Computed values

crystal	symmetry	theory	remark	energy of mixing ΔE_mix (reference states: BaAg2SiSe4 and BaAg2SiS4, both in space group I-42m) [meV per atom]
BaAg2SiSe2S2	#42	PET-OMat-S+D3(BJ) (machine-learned potential)	doubtful: the cell and its end members may not have kept one structure	6.336